First-principles data

NiCdSn2, (10-10) surface slab, ca. 7 Å thick, in the ordered crystal's own setting, outermost Sn sites occupied by Pb by DFT (LDA) -> work function 4.2 eV
V2STe2 (P-6m2), (11-20) surface, 7.5 Å film by DFT-PBEsol -> work function 4.9 eV
Sn2TeSSe2 (P2/m), sheet, 2 layers by optB88-vdW -> work function 5.4 eV
beta-ZrSi (Cmcm), (010) surface, 19.8 Å film by DFT-PBE -> work function 3.2 eV
Hf2Ge, (101) surface slab, thickness ~8 Å, Al replacing the outermost Hf atoms by DFT-PBEsol -> work function 4.2 eV
orthorhombic TiPtSi2 (Pmn21, #31), (100) surface plane, thickness t = 7.1 Å by DFT-PBEsol -> work function 4.5 eV
C49 titanium disilicide, (001) surface plane, thickness t = 9.0 Å by DFT (LDA) -> work function 4.7 eV; vs lab value: TiSi2 (Fddd): work function = 4.1 eV
orthorhombic MoCr2Ge6 (C222, #21), (001) surface plane, thickness t = 13.4 Å by DFT (LDA) (remark: doubtful) -> work function 4.5 eV